Calculated properties

HSE06 predicts that the (100) surface plane of CuNiO<sub>2</sub> (space group C2/m, monoclinic) (terminated by O over CuNi, from the bulk band edges) has an E<sub>vac</sub> − E<sub>CBM</sub> of 2.77 eV.
r2SCAN gives a neutral Mo vacancy (VMo) in α-MoB (molybdenum chemical potential at its upper limit) an energy of formation of 2.34 eV.
r²SCAN with HSE06 band edges predicts that a substitutional F impurity at the Se site (FSe) in Li<sub>8</sub>N<sub>2</sub>Se (space group I4<sub>1</sub>md, tetragonal) has a ZPL energy for hole capture by the 0 charge state of 1.76 eV, an E<sub>rel</sub> (h⁺ capture at q = 0) of 0.64 eV, an avg. phonon energy (h⁺ capture at q = 0) of 55 meV, a HR factor S, lower limit (h⁺ capture, charge state 0) of 11.6, a classical barrier for nonradiative hole capture in charge state 0 of 0.49 eV and a luminescence band maximum for radiative capture of a hole by the defect with charge 0 of 1.12 eV.
r²SCAN+rVV10 with HSE06 band edges predicts that a substitutional Sn impurity at the In site (SnIn) in LaInGeS<sub>4</sub> (space group P2<sub>1</sub>, monoclinic) (Δμ at the growth limit of lowest defect ΔH<sub>f</sub>) has a formation energy at the VBM for charge state +1 of -1.05 eV and a formation energy at the VBM for charge state -1 of 1.60 eV.
r2SCAN gives the (001) surface plane of CaRuZn (space group Imma, orthorhombic) (terminated by half a plane of Zn over Ca) a WF of 3.09 eV.
r²SCAN+rVV10 with HSE06 band edges gives a substitutional Br impurity at the Se site (BrSe) in K<sub>3</sub>NbSe<sub>4</sub> (space group Pnma, orthorhombic) (on the 8d position, fractional coordinates 0.17, 0.57, 0.95) (remark: further charges may be stable) a PL FWHM (300 K, hole capture, initial charge 0) of 0.36 eV.
CCSD(T) embedded in RPA+ gives interstitial Be diffusion in β-Ga<sub>2</sub>O<sub>3</sub> (q = +2) (remark: this method missed its lab check) a migration barrier along [0 1 0] of 0.85 eV.
PBE0 gives Si on Al's site next to a vacancy of Al in θ-Al2O3 (space group C2/m) (remark: the host may rearrange around Si_Al–v_Al(+1); the host may rearrange around Si_Al–v_Al(0)) a (+1/0) donor level above the valence band of 1.02 eV.
DD-RSH-CAM gives a substitutional Zr impurity at the La site (ZrLa) in LaYTe<sub>3</sub> (space group Cmcm, orthorhombic) a (+1/0) donor level above the valence band of 0.59 eV and a (+1/0) donor level below the conduction band of 0.02 eV.
r2SCAN predicts that the (001) surface plane of RbSm(CO<sub>3</sub>)<sub>2</sub> (space group C2/c, monoclinic) (terminated by O over O and O, from the bulk band edges) (remark: 4f levels left out) has an E<sub>vac</sub> − E<sub>CBM</sub> of 1.84 eV.
r²SCAN with HSE06 band edges predicts that a H interstitial defect (H<sub>i</sub>) in Ba<sub>5</sub>Pt<sub>2</sub>O<sub>9</sub> (space group P321, trigonal) has an unpaired-spin count for q = +1 of 0.00, an unpaired-spin count for q = 0 of 1 and an unpaired-spin count for q = -1 of 0.00.
r2SCAN predicts that the (001) surface of Ta4CoP (space group P4/mcc) (ending in half a plane of CoP over 4 Ta) has a scalar surface stress ½ Tr f (positive if tensile) of 2.2 N/m.
r2SCAN gives a random substitutional alloy of FePd<sub>1−x</sub>Ni<sub>x</sub> (x = 0.75) (space group P4/mmm, tetragonal) an average magnitude of the local Fe spin moment (atomic spheres) of 3.02 Bohr magnetons, an average magnitude of the local Ni spin moment (atomic spheres) of 0.79 Bohr magnetons and an average magnitude of the local Pd spin moment (atomic spheres) of 0.34 Bohr magnetons.
r²SCAN+rVV10 gives the (041) surface plane of HfTe<sub>5</sub> (space group Cmcm, orthorhombic) (terminated by Te (out of 3 Te) over Te, Hf, Te, 3 Te, 2 Te (out of 3 Te) and Te) a surface energy per unit area of 0.27 J m⁻².
r2SCAN predicts that the (001) surface plane of ordered CoGa<sub>0.5</sub>Al<sub>0.5</sub> (space group P4/mmm, tetragonal) (terminated by half a plane of GaAl over 2 Co) has a magnetization integrated within the sphere around each topmost Co atom of 1.16 Bohr magnetons.
r2SCAN predicts that a vacancy–S defect pair (VIn–SP) in zinc-blende InP (space group F-43m, cubic) (remark: S_P–v_In can rearrange into a lower defect) has a minimum computed energy of the pair at 4.9 Å relative to the pair at its shortest separation (total charge -2) of 0.61 eV.